Computed values

[MACE-MPA-0 (machine-learned potential)] Sr2Hg4TlIn in No. 166, -1.2% uniaxial strain along [0001]: strain energy Es = 0.493 meV atom⁻¹, stress along the uniaxial loading direction (positive for tension) = -0.478 GPa